Simulation summary

Crystal & System & Method & Remark & NQCC C_Q for ¹⁷O [MHz] & η (EFG) \\
\hline
amorphous InGaZnO4 generated with a cooling rate of 270 K/ps & O atom (bonded to 1 Ga and 3 Zn; 2.76 Å from the defect) at interstitial H (charge -1; as H on metal; nearest metals Zn at 1.6 Å, In at 1.9 Å, Zn at 2.9 Å, In at 3.1 Å and Ga at 3.2 Å) & r²SCAN & such values missed their lab check; a learned potential made the glass; usually not the lowest form at this charge & 3.25 & 0.20 \\